First-principles data

- orthorhombic AlZn₂Mg in No. 63: r2SCAN unscreened Drude plasma energy 5.91 eV, smallest eigenvalue of the unscreened plasma frequency tensor 4.73 eV, energy of the lowest-lying plasmon 12.94 eV, Q_LSP (−ε′/ε″) at 633 nm 0.41, solar-weighted absorptance of an optically thick sample 26 %, daylight transmittance of a 10 nm film 7 %
- tetragonal ZnSc₂Ge₂ in No. 127: r2SCAN abs(CQ) for Zn 3.06 MHz, highest ν_NQR(Zn) 0.918 MHz, Vzz at the Ge nucleus -10.6 ×10²¹ V/m², asymmetry parameter of the electric field gradient at Ge 0.34, abs(CQ) for Ge 50.4 MHz, highest ν_NQR(Ge) 8.31 MHz